Simulation summary

When a single Al adatom at an A step (with a square microfacet) of Rh(111) is calculated with transition-state theory on RPBE with PBEsol's prefactor (remark: the same calculation in r2SCAN+rVV10 missed its lab check on barriers), the rate per path of hopping along the step's foot (25 °C) is 1300 s⁻¹, the rate per path of hopping along the step's foot (100 °C) is 120000 s⁻¹, the rate per path of hopping along the step's foot (250 °C) is 2e+07 s⁻¹ and the rate per path of hopping along the step's foot (400 °C) is 3.4e+08 s⁻¹.